Computed values

Compound, System, Method, Remark, Segregation energy from a substitutional site in bulk W (negative if bound) [eV]
Ge at the Σ3 (112)[1-10] symmetric tilt grain boundary in bcc W, "substituting on the most compressed W site, one solute atom per 0.74 nm²", DFT (r2SCAN), this method missed its lab check, -0.01